Simulation summary

Crystal & System & Method & Remark & (0/-1) charge transition level below the CBM [eV] & (-1/-2) charge transition level below the CBM [eV] & Acceptor ionization energy (0/-1) [eV] & (-1/-2) charge transition level above the VBM [eV] \\
\hline
oxygen interstitial (O_i) in a-InGaZnO4 quenched at a rate of 270 K/ps & at a site where it rests at charge 0 as a peroxide ion, with O bonded to Zn at 2.02 Å, Ga at 2.06 Å, and O bonded to Ga at 1.98 Å, Zn at 2.03 Å & HISS & a learned potential made the glass; not checked against measurements, and a related check on crystals missed; a single hole may be bound too weakly; one site in one model; includes a lasting rearrangement of the glass & 1.52 & 1.79 & 2.01 & 1.75 \\